Simulation summary

monoclinic Au1 Bi1 S2 (No. 15) was studied in DFT (r2SCAN), where its mass per unit volume equals 7.01 g/cc and its atomisation energy per atom equals 3.15 eV/atom.
Within DFT (r2SCAN), NbOsSn (F-43m) is found to have a mass per unit volume of 11.07 g/cc, an energy relative to competing phases of 73 meV/atom, an atomisation energy per atom of 6.03 eV/atom and a density of states at the Fermi level of 1.20 per eV per atom.
Within DFT (r2SCAN), trigonal Sc2 Se3 Y1 (No. 164) is found to have a mass per unit volume of 5.35 g/cc, an energy relative to competing phases of 30 meV/atom, an atomisation energy per atom of 5.16 eV/atom and a density of states at the Fermi level of 0.56 per eV per atom.
Within r2SCAN+rVV10, rhombohedral Se1 Sn1 (No. 166) is found to have a mass per unit volume of 5.71 g/cc and an atomisation energy per atom of 3.50 eV/atom. Experimentally, Se1 Sn1 (Pnma) has a density of 6.18 g/cm³ (theoretical (fully dense) density) and a cohesive energy of 619 kJ/mol (heats of formation).